Computed values

When rhombohedral In3Al2As5 [No. 160] is calculated with DFT-PBEsol, the calculated smallest direct gap is 0.205 eV. When monoclinic In2Al2N3P [No. 8] (+1% uniaxial strain parallel to [001]) is calculated with DFT-HSE06, the calculated smallest direct gap is 0.516 eV, the energy relative to the unstrained cell is 0.820 meV/atom and the uniaxial stress, positive in tension is 1.787 GPa. When trigonal Mg3Cd3Se5Te [No. 156] (-1.6% uniaxial strain parallel to [0001]) is calculated with optB88-vdW, the calculated smallest direct gap is 0.494 eV. We ran DFT-HSE06 on trigonal CdZn5O6 [No. 157] (keeping the MgZn5O6 lattice) and found that its calculated smallest direct gap is 2.199 eV. We ran DFT-HSE06 on monoclinic AuAsO2 [No. 11] (+1.6% biaxial strain parallel to (001)) and found that its calculated smallest direct gap is 2.778 eV. We ran SCAN+rVV10 on BaSe [R3m] (on the lattice of BaTe) and found that its calculated smallest direct gap is 2.517 eV. In the lab, unstrained BaSe (phase not stated) shows a smallest direct gap of 3.66 eV (2 K, at X). When cubic LiZrPtIn [No. 216] (+2% biaxial strain parallel to (001)) is calculated with DFT-HSE06, the calculated smallest direct gap is 1.958 eV. When rhombohedral LiAgPb2Cl6 [No. 146] is calculated with PBE0-1/3, the calculated smallest direct gap is 6.117 eV. We ran DFT-HSE06 on Fr4BiAsSb4 [Fmm2] and found that its calculated smallest direct gap is 0.765 eV. We ran HSE06+D3(BJ) on In3GaSe4 [R3m] (-0.8% uniaxial strain along [11-20]) and found that its calculated smallest direct gap is 1.166 eV, its energy relative to the unstrained cell is 0.378 meV/atom and its uniaxial stress, positive in tension is -0.564 GPa. When tetragonal LuAgOSe [No. 129] is calculated with HSE03, the calculated smallest direct gap is 1.615 eV. We ran DFT-PBEsol on RbClF [I4/mmm] and found that its calculated smallest direct gap is 3.046 eV. We ran PBE0 on Al3AsSb2 [Imm2] (at 6 GPa) and found that its calculated smallest direct gap is 2.308 eV. When orthorhombic SeO2 [No. 26] (+1% uniaxial strain parallel to [010]) is calculated with DFT (LDA), the calculated smallest direct gap is 3.997 eV. We ran HISS on ZnGa2SnN4 [I-4] and found that its calculated smallest direct gap is 2.915 eV and its hole mass (harmonic mean over directions) is 0.416 m_e. We ran DD-r²SCANH on orthorhombic RbAuO2 [No. 63] and found that its calculated smallest direct gap is 5.010 eV. When orthorhombic Ga3AlSbAs3 [No. 25] is calculated with DFT-PBEsol, the calculated smallest direct gap is 0.347 eV. When hexagonal RbLuS2 [No. 194] (keeping the RbScS2 lattice) is calculated with SCAN, the calculated smallest direct gap is 3.224 eV. When GaAlInB2N5 [Cm] (-0.8% biaxial strain in the (001) plane) is calculated with GW (G₀W₀@r²SCAN), the calculated smallest direct gap is 3.324 eV. We ran HSE12s on B3N2P [Imm2] (-0.5% biaxial strain in the (100) plane) and found that its calculated smallest direct gap is 1.669 eV. We ran SCAN+rVV10 on tetragonal Li2GaBSe4 [No. 82] and found that its calculated smallest direct gap is 2.932 eV. When YAgTe2 [P3m1] is calculated with CAM-B3LYP, the calculated smallest direct gap is 5.017 eV. We ran M06-2X on TiSi2C3 [P3m1] (at 15 GPa) and found that its calculated smallest direct gap is 4.118 eV. When monoclinic Sr2SiF8 [No. 12] (+3% uniaxial strain parallel to [001]) is calculated with DFT (LDA), the calculated smallest direct gap is 6.585 eV. When tetragonal NaCa2AsO [No. 123] (keeping the NaCa2SbO lattice) is calculated with DFT-r2SCAN, the calculated smallest direct gap is 1.431 eV. We ran DFT (LDA) on Cd2Zn3S2Se3 [Imm2] (-0.75% uniaxial strain along [010]) and found that its calculated smallest direct gap is 0.766 eV. We ran DD-PBE0 on KTe [Pbam] (-1.6% biaxial strain in the (001) plane) and found that its calculated smallest direct gap is 1.802 eV. We ran revTPSS on SrCaO2 [R-3m] and found that its calculated smallest direct gap is 3.630 eV. When monoclinic SrMg3SnN4 [No. 8] (+1.5% biaxial strain parallel to (001)) is calculated with evGW@r²SCAN, the calculated smallest direct gap is 2.518 eV. We ran HSEsol on rhombohedral Na2PtI6 [No. 148] (+3% uniaxial strain parallel to [11-20]) and found that its calculated smallest direct gap is 1.958 eV. When tetragonal ScAlN2 [No. 123] (at 4 GPa) is calculated with DFT-HSE06, the calculated smallest direct gap is 1.774 eV. We ran GLLB-SC on cubic MgZn3Se4 [No. 215] and found that its calculated smallest direct gap is 2.757 eV.